Calculated properties

1. monoclinic RbTaO$_3$: HSE06, on the structure from r2SCAN, of the electrons alone, at long wavelengths index of refraction calculated with HSE06 1.819, optical birefringence from the HSE06 hybrid functional 0.128